Crystal; System; Functional; Remark; ⁶⁷Zn quadrupolar coupling constant C_Q [MHz]; Asymmetry ηQ of the quadrupole coupling tensor
a-InGaZnO4 at a low density of 5.53 g/cm³; "Zn atom (neighbours O at 2.00, 2.05, 2.12, 2.19 and 2.33 Å; H at 1.67 Å; nearest metal Ga at 2.82 Å; 1.67 Å from the defect) at interstitial H (charge -1; as H on metal; nearest metals Zn at 1.7 Å, Ga at 1.8 Å, Zn at 2.2 Å, Ga at 2.9 Å and Ga at 3.1 Å)"; DFT-r2SCAN; "such values missed their lab check; a learned potential made the glass; usually not the lowest form at this charge; the sign means little, as η is near 1"; -14.1; 1